Simulation summary

AgMg2 [I4/mmm, #139], Cd_Mg, 1 in 18; TPSS (remark: doubtful); DOS near E_F (about ±0.4 eV) 0.219 states/eV per atom
S4Sn3Te2 [P3m1, #156]; r2SCAN+rVV10; DOS near E_F (about ±0.4 eV) 0.282 states/eV per atom
Co3Ni3Pt2 [C2/m, #12]; LDA; DOS near E_F (about ±0.4 eV) 1.333 states/eV per atom; degree of spin polarisation around E_F -61.40 %; largest on-site spin moment 1.652 Bohr magnetons
NbO8Ti3 [Cmmm, #65], neutral Vac_O (site 3 of 3), 24-atom cell; PBEsol; DOS near E_F (about ±0.4 eV) 0.469 states/eV per atom
W2MoGeSi5 [I4mm], neutral Si vacancy (site 2 of 5), 36-atom cell; PBEsol; DOS near E_F (about ±0.4 eV) 0.282 states/eV per atom
Hg [P6/mmm], neutral Hg interstitial, 27-atom cell; PBE; DOS near E_F (about ±0.4 eV) 0.202 states/eV per atom
TaNbN2 [Amm2], neutral Ta vacancy, under +3% of biaxial strain in the (11-20) plane, 32-atom cell; PBE; DOS near E_F (about ±0.4 eV) 0.255 states/eV per atom
AlAuGa [R-3m, #166]; PBE; DOS near E_F (about ±0.4 eV) 0.278 states/eV per atom
Al3NiPd [P3m1, #156]; LDA; DOS near E_F (about ±0.4 eV) 0.259 states/eV per atom
PdAuAg6 [P4/mmm]; PBEsol; DOS near E_F (about ±0.4 eV) 0.249 states/eV per atom
Co2Ge2Pt3Ru2Si2 [P3m1, #156]; PBEsol; DOS near E_F (about ±0.4 eV) 0.787 states/eV per atom; degree of spin polarisation around E_F -27.96 %; largest on-site spin moment 1.363 Bohr magnetons
C3NbTaV [P3m1, #156], neutral vanadium-on-niobium antisite, 24-atom cell; PBE; DOS near E_F (about ±0.4 eV) 0.410 states/eV per atom